Simulation summary

Within GFN1-xTB (tight binding), SnSi3 in P3m1 is found to have a lowest zone-centre optic mode frequency (negative when imaginary) of 55.76 cm⁻¹. Nb1 P1 S2 Sc1 in R3m was studied in PBE+D3(BJ), where its E_f equals -1.29 eV atom⁻¹. Within HSE06@PBE, ordered Al0.5Ga0.5P0.75As0.25 in Pm (uniaxially strained by -1.6% along [100]) is found to have a theoretical minimum direct band gap of 2.087 eV. Within r²SCAN, Co2SiO4 in Fd-3m (+2.4% biaxial strain in the (110) plane) (remark: doubtful: the run may have ended in a false, metastable or unconverged electronic or spin state) is found to have an electronic DOS in a window of about ±0.4 eV centered on the Fermi energy of 0.529 states/eV per atom, an electron spin polarization in an energy window around EF of -99.87 % and a max. atomic spin moment ms of 2.702 μB. When unstrained Co2SiO4 (olivine, Pnma) is measured, the ordered moment is 3.3 μB (for Co, neutron diffraction). lanthanum oxide in P-3m1 (lattice fixed to that of Y2O3) was studied in GGA-PBEsol, where its stiffness matrix element C33 equals 236.2 GPa, its stiffness matrix element C44 equals 106.2 GPa, its polycrystalline Poisson's ratio ν (Hill average) equals 0.382, its longitudinal sound speed in the polycrystalline material equals 6.460 km/s, its transverse sound velocity vt of the polycrystalline aggregate equals 2.828 km/s and its θD from the mean sound velocity equals 401.8 K. Lu1 O6 Y3 in R3 was studied in HSE, where its theoretical minimum direct band gap equals 6.088 eV. Au1 O2 V1 in R-3m (uniaxially strained by +0.75% along [0001]) was studied in PBE+D3(BJ) (remark: doubtful), where its length of lattice vector c equals 23.50 Å. Within EAM (force field), ordered Mo0.5W0.5Co2 in F-43m is found to have a lowest zone-centre optic mode frequency (negative when imaginary) of 49.56 cm⁻¹.